- Ni4PdCu4 (I4/mmm): DFT (r2SCAN) Ni 3d partial density of states at the Fermi level per eV per Ni atom 1.07, Pd 4d partial density of states at the Fermi level per eV per Pd atom 0.36, Cu 3d partial density of states at the Fermi level per eV per Cu atom 0.20
- Co₅RhIr₄ (#2): DFT (r2SCAN) Co 3d partial density of states at the Fermi level per eV per Co atom 0.78, Rh 4d partial density of states at the Fermi level per eV per Rh atom 0.67, Ir 5d partial density of states at the Fermi level per eV per Ir atom 0.63